DFT results

compound  symmetry  case  theory  remark  γ_surf [J/m^2]
Ga2NP(11-20) surface  R3m, No. 160  3.5 Å film  DFT (PBEsol)  -  0.5
rocksalt zirconium nitride(001) surface  Fm-3m, No. 225  6.8 Å film  DFT (r2SCAN)  doubtful: it includes the strain energy of another functional's geometry  1.5
Bi2OSe2(100) surface  P4/nmm, No. 129  4.0 Å film  DFT (PBE)  doubtful: it includes the strain energy of another functional's geometry  0.2
GaInNAs(11-20) surface  P3m1, No. 156  5.6 Å film  PBE+D3(BJ)  doubtful: it includes the strain energy of another functional's geometry  0.9